| Crystal | Case | Functional | Remark | Gallium-71 quadrupolar coupling C_Q [MHz] | Electric field gradient asymmetry parameter |
|---|---|---|---|---|---|
| amorphous InGaZnO4 (cooled at 3 K/ps) | Ga atom (with a share of the trapped electrons; neighbours O at 1.88, 1.93 and 1.94 Å; nearest metal Zn at 2.40 Å; 1.53 Å from the defect) at an O vacancy holding one H (charge -1; as H on metal; the missing O was bonded to 2 In and 1 Zn; nearest metals Zn at 1.4 Å, Ga at 1.5 Å, In at 2.4 Å, Zn at 2.9 Å and Zn at 3.5 Å) | r²SCAN | such values missed their lab check; a learned potential made the glass; metals trap two of the electrons, and in HSE06 such forms are almost never as stable as charge +1 | -30.9 | 0.44 |